We ran r2SCAN meta-GGA on a neutral v_Bi center (site 3 of 3) in AsBi₃Ca₂Mg₄ (P3m1) (30-atom cell, from the pure elements) and found that its formation enthalpy is 3.3 eV. When a neutral v_Lu center in rocksalt LuS (Fm3̄m) (32-atom cell, Lu-rich) is calculated with SevenNet-l3i5 (machine-learned potential), the formation enthalpy is 0.6 eV. We ran r2SCAN meta-GGA on a neutral As_Sn center in As₂CdSn (R3̄m) (28-atom cell, from the pure elements) and found that its formation enthalpy is 0.6 eV. We ran MACE-MPA-0 (machine-learned potential) on a neutral Li_Nb center in Li₂NbO₆Ta (R3) (40-atom cell, from the pure elements) and found that its formation enthalpy is 11.4 eV. When a neutral S_Mo center (site 4 of 4) in Mo₄S₆SeTe (Cm) (24-atom cell, from the pure elements) is calculated with PBE+D3(BJ), the formation enthalpy is 4.9 eV. When a neutral Si interstitial in GeSiC2 (P3m1) (36-atom cell, from the pure elements) is calculated with r2SCAN meta-GGA, the formation enthalpy is 10.7 eV. We ran r2SCAN meta-GGA on a neutral v_N center in NTi (32-atom cell, Ti-rich) and found that its formation enthalpy is -0.8 eV. When a neutral Y_Au center in AuO₂Y (P6₃/mmc) (under -1.5% of biaxial strain in the (0001) plane, 32-atom cell, from the pure elements) is calculated with GGA-PBE, the formation enthalpy is -2.4 eV. When a neutral Te_Se center (site 3 of 4) in Pb₄Se₄SnTe (Cm) (30-atom cell, from the pure elements) is calculated with GGA-PBEsol, the formation enthalpy is 0.4 eV. When a neutral v_O center in α-Ga₂O₃ (R3̄c) (40-atom cell, Ga-rich) is calculated with BLYP+D3 (remark: doubtful: it includes the strain energy of another functional's geometry), the formation enthalpy is 1.4 eV. We ran MACE-MPA-0 (machine-learned potential) on a neutral v_O center (site 4 of 6) in La₂LuO₆Sc (Pm) (30-atom cell, from the pure elements) and found that its formation enthalpy is 5.3 eV. We ran DFT-LDA on a neutral C vacancy (site 6 of 8) in TiMo2SiC4 (P3m1) (48-atom cell, from the pure elements) (remark: doubtful: it includes the strain energy of another functional's geometry) and found that its formation enthalpy is 0.7 eV. When a neutral v_Si center in ε-FeSi (P2₁3) (32-atom cell, Si-rich) is calculated with GGA-PBEsol (remark: doubtful), the formation enthalpy is 3.4 eV. We ran GGA-PBE on a neutral Ga_As center in AsGa₅InP₅ (P3m1) (48-atom cell, from the pure elements) (remark: doubtful) and found that its formation enthalpy is 1.6 eV. When a neutral v_S center (next to 1 Sn and 2 Zr) in S₂Se₂SnZr (Pm) (24-atom cell, from the pure elements) is calculated with PET-OMat-S (machine-learned potential) (remark: doubtful: it includes the strain energy of another functional's geometry), the formation enthalpy is 1.5 eV. When a neutral v_O center (next to 1 Cu and 3 Zn) in CuO₂Zn (P3m1) (36-atom cell, from the pure elements) is calculated with SevenNet-0 (machine-learned potential), the formation enthalpy is 2.7 eV.